{"formula": "potassium bismuth oxide KBiO2", "sg": "P4mm", "xc": "SevenNet-l3i5 (machine-learned potential)", "remark": "doubtful: it relaxed to a cell whose proportions differ from the given one's by over 8%", "formation energy per atom [eV per atom]": -1.15}
{"formula": "WSe2 (tungsten diselenide)", "case": "ultrathin sheet", "xc": "DFT-PBE", "remark": "doubtful: it includes the strain energy of another functional's geometry", "formation energy per atom [eV per atom]": -0.46}
{"formula": "Si5Ge3", "sg": "P-43m", "xc": "DFT-PBE", "formation energy per atom [eV per atom]": 0.03}
{"formula": "SiZrTa2O8", "sg": "P-4m2", "xc": "MACE-MPA-0 (machine-learned potential)", "formation energy per atom [eV per atom]": -2.67}
{"formula": "cobalt palladium nickel germanide CoPdNi2Ge4", "sg": "Pm", "xc": "DFT (r2SCAN)", "remark": "doubtful: it includes the strain energy of another functional's geometry", "formation energy per atom [eV per atom]": -0.25}
{"formula": "Sn3Si2GeSe12", "sg": "P1", "xc": "PBE+D3", "remark": "doubtful: it includes the strain energy of another functional's geometry", "formation energy per atom [eV per atom]": -0.26}
{"formula": "Mg4GeSiO8", "sg": "F-43m", "xc": "DFT-PBEsol", "formation energy per atom [eV per atom]": -2.61}
{"formula": "Hg3STe2", "sg": "P3m1", "xc": "MS2", "remark": "doubtful: it includes the strain energy of another functional's geometry", "formation energy per atom [eV per atom]": -0.15}
{"formula": "CrTiNbN3", "sg": "P3m1", "xc": "DFT-PBE", "formation energy per atom [eV per atom]": -1.06}
{"formula": "intermetallic Fe3Co2Pt", "sg": "P-3m1", "xc": "DFT-PBEsol", "formation energy per atom [eV per atom]": 0.00}
{"formula": "nickel hydride Ni2H", "sg": "R-3m", "case": "spins ferromagnetic", "xc": "DFT (LDA)", "formation energy per atom [eV per atom]": -0.12, "experiment": "NiH0.5 (alloy): formation enthalpy -2.2 kJ/mol (298 K, calorimetry)"}
{"formula": "Mg3CdZn2S6", "sg": "P3m1", "xc": "revPBE", "remark": "doubtful: it includes the strain energy of another functional's geometry", "formation energy per atom [eV per atom]": -1.04}
{"formula": "intermetallic Fe2PtNi", "sg": "Pmmm", "xc": "r2SCAN+rVV10", "remark": "doubtful: it includes the strain energy of another functional's geometry", "formation energy per atom [eV per atom]": -0.21}
{"formula": "PbCaZrNbO6", "sg": "F-43m", "xc": "DFT-PBEsol", "remark": "doubtful: it includes the strain energy of another functional's geometry", "formation energy per atom [eV per atom]": -2.73}
{"formula": "Sn2Ge2S3Se3", "sg": "C2/m", "xc": "DFT (LDA)", "remark": "doubtful: it includes the strain energy of another functional's geometry", "formation energy per atom [eV per atom]": -0.34}
{"formula": "Li3TaSe2Te2", "sg": "F-43m", "xc": "DFT (r2SCAN)", "remark": "doubtful: it includes the strain energy of another functional's geometry", "formation energy per atom [eV per atom]": -0.99}
{"formula": "strontium hafnium zirconium oxide Sr3HfZr2O9", "sg": "P4/mmm", "xc": "DFT (r2SCAN)", "formation energy per atom [eV per atom]": -3.64}
{"formula": "lanthanum scandium aluminum oxide La2ScAlO6", "sg": "P-6m2", "xc": "DFT-PBEsol", "formation energy per atom [eV per atom]": -3.32}
{"formula": "Mg5Se4Te", "sg": "I-4m2", "xc": "PET-OMAD-S (machine-learned potential)", "formation energy per atom [eV per atom]": -1.13}
{"formula": "cadmium mercury zinc selenide Cd3Hg3Zn2Se8", "sg": "Cmm2", "xc": "DFT (LDA)", "formation energy per atom [eV per atom]": -0.41}
{"formula": "intermetallic Ni9Pt2Pd", "sg": "P4/mmm", "xc": "PW91", "remark": "doubtful: it includes the strain energy of another functional's geometry", "formation energy per atom [eV per atom]": -0.03}
{"formula": "gold aluminum manganese oxide AuAlMn3O8", "sg": "Cm", "xc": "DFT-PBEsol", "formation energy per atom [eV per atom]": -1.63}
{"formula": "TaN (tantalum nitride)", "sg": "P6_3mc", "xc": "PET-OMAD-S (machine-learned potential)", "formation energy per atom [eV per atom]": -0.89, "experiment": "TaN (hexagonal): formation enthalpy -1.3 eV/atom (298 K)"}
{"formula": "barium indium vanadium oxide BaIn2V4O12", "sg": "I-4", "xc": "PBE+U", "formation energy per atom [eV per atom]": -2.30}